{"formula": "NpAsP", "sg": "P4/nmm", "case": "Mössbauer hyperfine parameters of 237Np", "xc": "DFT-r2SCAN", "Np IS vs. NpAl₂ [mm/s]": 1}
{"formula": "NiHg₂F₈", "sg": "C2/m", "xc": "r2SCAN+U+rVV10", "V/N [Å^3/atom]": 13}
{"formula": "Sr3YCo2O8", "sg": "Pm", "xc": "r2SCAN+U", "Y-site V_zz [×10²¹ V/m²]": -7.64, "η_Q(Y)": 0.24}
{"formula": "Li2PoBr6", "sg": "P-31m", "xc": "r2SCAN+rVV10", "average QTAIM charge of Li [e]": 0.91, "average QTAIM charge of Po [e]": 1.65, "average QTAIM charge of Br [e]": -0.58}